{"formula": "ZnSc2Se4 spinel", "case": "temperature: 300, carriers: electrons, doping: 19", "xc": "r²SCAN", "AMSET electron mobility along the second-best axis at 300 K [cm²/Vs]": 151, "fraction of electron scattering due to polar phonons in the pure crystal at 300 K [%]": 100, "Fröhlich scattering rate for electrons in the pristine material at 300 K [per ps]": 45.0, "electron drift mobility μ computed using AMSET at a carrier density of 10¹⁹ cm⁻³ and 300 K [cm²/Vs]": 193, "electron conductivity σn at 300 K (10¹⁹ electrons/cm³, AMSET) [S/cm]": 310, "peak n-type thermoelectric power factor S²σ at 300 K along the most favorable axis, from AMSET [μW/(cm K²)]": 6.0}
{"formula": "AlSiTe", "sg": "R-3m", "case": "temperature: 300, carriers: electrons, doping: 19", "xc": "r²SCAN", "AMSET electron mobility along the second-best axis at 300 K [cm²/Vs]": 131, "fraction of electron scattering due to polar phonons in the pure crystal at 300 K [%]": 64, "Fröhlich scattering rate for electrons in the pristine material at 300 K [per ps]": 13.1, "electron drift mobility μ computed using AMSET at a carrier density of 10¹⁹ cm⁻³ and 300 K [cm²/Vs]": 66, "electron conductivity σn at 300 K (10¹⁹ electrons/cm³, AMSET) [S/cm]": 106, "peak n-type thermoelectric power factor S²σ at 300 K along the most favorable axis, from AMSET [μW/(cm K²)]": 62.0}